DFT results

zero-bias junction of FE Hf0.5Zr0.5O2(001) (Pca2_1) with O-terminated RuO2(100) on both sides, 8 cation planes thick, ordered alloy, rutile RuO2 strained to fit the film, abrupt single-domain model, polarization counted from cubic fluorite, polarized from bottom to top, with one O moved from the film's outermost layer into the electrode at the bottom interface, one per 79 Å², neutral cell | spin-polarized r2SCAN+rVV10 on geometries relaxed without spin (remark: not checked against measurements; includes a change in the film far from the defect; an unfinished lab check has two electrodes in the wrong order; the film became distorted at an interface) | film-to-electrode O transfer energy ΔE: 4.11 eV
a-SiO2 with a surface OH coverage of 4.1 per nm², reaction O-H* + HfCl4 → O-HfCl3* + HCl at a full inhibitor layer of butyl(dimethylamino)dimethylsilane (bound by SiMe2(nBu)(NMe2) + H* → SiC6H15* + C2H7N; 2.1 per nm²), slab cell with a surface area of 1.45 nm² | rev-vdW-DF2//r2SCAN+rVV10 (remark: not checked against measurements; one patch of a glass that a learned potential made; the slab has a lower form) | adsorbed-product state energy with respect to the isolated reactants: 0.03 eV
adsorbate-free Si(001)-(2x1), band of the wag of BH2 bonded to two Ge (one mode per cell) at the reacting site after the step BH3(g) → BH2* + H* (at the two atoms of one dimer (bare Ge and bare Ge)), A_cell = 2.4 nm² | rev-vdW-DF2 (remark: the product may have lower forms) | vibrational frequency in the harmonic approximation: 737 1/cm
amorphous In-Ga-Zn oxide (In:Ga:Zn = 1:3:2), O atom (bonded to 1 In, 1 Ga and 2 Zn; 3.71 Å from the defect) at an O vacancy holding one H (charge +1; as H on metal; the missing O was bonded to 1 In, 1 Ga and 2 Zn; nearest metals Ga at 1.8 Å, Zn at 1.9 Å, In at 2.4 Å, Zn at 2.6 Å and Ga at 3.6 Å) | LAK on r2SCAN geometries (remark: such values missed their lab check; a learned potential made the glass) | ¹⁷O quadrupole coupling C_Q (eQV_zz/h): -2.61 MHz